Simulation summary

- Mg₂CdSn₃O₆ [Cm, #8], strained +2.25% in shear between [100] and [010]: r2SCAN+D3(BJ) electron effective mass 0.29 electron masses
- Y4HfZr3O14 [R-3m]: r2SCAN meta-GGA electron effective mass 0.75 electron masses
- CdTiSeO₆ [P-31c, #163]: DFT (PBEsol) electron effective mass 0.51 electron masses
- cinnabar (HgS) [P3221], at 1 GPa: HSE06+D3 electron effective mass 0.49 electron masses; vs experiment: HgS (β, F-43m) at ambient pressure: electron mass 0.028 m_e
- C₂H₆N₁₀O₂ [P-1, #2], (001) in-plane biaxial strain of -1%: TASK (remark: doubtful) electron effective mass 4.95 electron masses
- C₁₄H₈N₂Se₃ [Pca2₁, #29], at p = 8 GPa: r2SCAN+D3(BJ) (remark: doubtful: the cell isn't fully relaxed) electron effective mass 1.74 electron masses
- Rb₃SbO₄ [Imm2, #44]: DFT (PBEsol) electron effective mass 0.44 electron masses
- SrTa₂Nb₂O₁₁ [Cm, #8]: DFT (PBEsol) electron effective mass 1.06 electron masses
- Au₂HgGeS₄ [Pmn2₁, #31]: WC electron effective mass 0.43 electron masses
- C₆H₆In₂F₂S₄ [P-1, #2], at p = 1 GPa: DFT-LDA electron effective mass 0.69 electron masses
- Mg₃WN₄ [C2/m, #12]: DFT (PBEsol) electron effective mass 1.12 electron masses
- C₁₂H₁₂CrO₆ [R3, #146], at p = 1.5 GPa: EV93 (remark: doubtful: the result may have an error that comes from the set-up or the analysis) electron effective mass 4.65 electron masses
- C2H9N11O8 [C2/c], at 1 GPa: r2SCAN+rVV10 (remark: doubtful) electron effective mass 5.32 electron masses
- Cd6S2Se3Te [Cm]: SCAN+rVV10 electron effective mass 0.10 electron masses
- ScSb₃Se₄Te₂, sheet, uniaxial strain εyy = +2%, y in-plane and ⊥ shortest lattice vector: DFT-LDA electron effective mass 0.18 electron masses
- ordered Ag₂Si₀.₅Ge₀.₅S₃ [P1, #1], +2% uniaxial strain parallel to [100]: r2SCAN meta-GGA electron effective mass 0.21 electron masses